{"compound": "Ti2VSi2", "space_group": "No. 127", "method": "r2SCAN", "V quadrupolar coupling constant CQ (absolute value) [MHz]": 1.87, "highest NQR transition frequency for V [MHz]": 0.402, "Si-site Vzz [×10²¹ V/m²]": 1.51, "asymmetry parameter η of the Si EFG tensor": 0.95}
{"compound": "La2Pd2Te", "space_group": "No. 127", "method": "r2SCAN+rVV10", "Pd quadrupolar coupling constant CQ (absolute value) [MHz]": 142, "highest NQR transition frequency for Pd [MHz]": 41.3, "Te-site Vzz [×10²¹ V/m²]": -26.3, "asymmetry parameter η of the Te EFG tensor": 0.00}
{"compound": "Ca2PtZn6", "space_group": "No. 164", "method": "r2SCAN", "Zn quadrupolar coupling constant CQ (absolute value) [MHz]": 10.2, "highest NQR transition frequency for Zn [MHz]": 2.82}
{"compound": "VPd6Zn", "space_group": "No. 123", "method": "r2SCAN", "Zn quadrupolar coupling constant CQ (absolute value) [MHz]": 2.03, "highest NQR transition frequency for Zn [MHz]": 0.609}
{"compound": "Cs3K2AuBi2", "space_group": "No. 166", "method": "r2SCAN+rVV10", "Bi quadrupolar coupling constant CQ (absolute value) [MHz]": 364, "highest NQR transition frequency for Bi [MHz]": 60.7}
{"compound": "NaLu(SeO4)2", "space_group": "No. 12", "method": "r2SCAN", "Lu quadrupolar coupling constant CQ (absolute value) [MHz]": 639, "highest NQR transition frequency for Lu [MHz]": 137, "Se-site Vzz [×10²¹ V/m²]": -6.30, "asymmetry parameter η of the Se EFG tensor": 0.23}
{"compound": "TlSnAsSe3", "space_group": "No. 11", "method": "r2SCAN+rVV10", "As quadrupolar coupling constant CQ (absolute value) [MHz]": 13.8, "highest NQR transition frequency for As [MHz]": 7.54}
{"compound": "Cs2CdZrS4", "space_group": "No. 70", "method": "r2SCAN+rVV10", "S quadrupolar coupling constant CQ (absolute value) [MHz]": 11.8, "highest NQR transition frequency for S [MHz]": 5.94}
{"compound": "NbCuGa2", "space_group": "No. 123", "method": "r2SCAN", "Cu quadrupolar coupling constant CQ (absolute value) [MHz]": 21.7, "highest NQR transition frequency for Cu [MHz]": 10.8, "Ga-site Vzz [×10²¹ V/m²]": 9.06, "asymmetry parameter η of the Ga EFG tensor": 0.51, "Ga quadrupolar coupling constant CQ (absolute value) [MHz]": 37.4, "highest NQR transition frequency for Ga [MHz]": 19.5}
{"compound": "Ba2Zn4InSn3", "space_group": "No. 115", "method": "r2SCAN", "In quadrupolar coupling constant CQ (absolute value) [MHz]": 279, "highest NQR transition frequency for In [MHz]": 46.6}
{"compound": "copper(II) thiocyanate", "space_group": "No. 2", "method": "r2SCAN+rVV10", "S quadrupolar coupling constant CQ (absolute value) [MHz]": 33.1, "highest NQR transition frequency for S [MHz]": 17.3}
{"compound": "CaMg14CrO16", "space_group": "No. 47", "method": "r2SCAN+U", "Cr quadrupolar coupling constant CQ (absolute value) [MHz]": 19.6, "highest NQR transition frequency for Cr [MHz]": 10.8}